{"compound": "α-cristobalite SiO2(101) with 4.9 Q³ silanols per nm²", "system": "reaction O-H* + MoCl5 → O-MoCl4* + HCl, surface cell area 1.63 nm², p = 10 Pa", "method": "transition-state theory on rev-vdW-DF2//r2SCAN+rVV10", "remark": "this method missed its lab check on sticking probabilities; a lower path may exist; a proton moves first, over the path's highest saddle", "log10 of the reaction probability per surface collision at 250 °C": -3.7}